1. orthorhombic TaSc2BiO8 [Imm2]: r2SCAN+rVV10 calculated density 6.83 g/cm^3, cohesive energy per atom 6.35 eV atom⁻¹